Computed values

Ni(CH3N(CH3)CH2C(CH3)O) on the Ni(111) surface by rev-vdW-DF2 -> nearest-neighbor distance from adsorbate Ni to surface Ni 2.34 Å, longest C–C bond in the adsorbed species 1.51 Å, adsorbate Ni–O bond length 2.06 Å, adsorbate C–O bond length 1.24 Å, adsorbate Ni–N bond length 2.08 Å, adsorbate C–N bond length 1.48 Å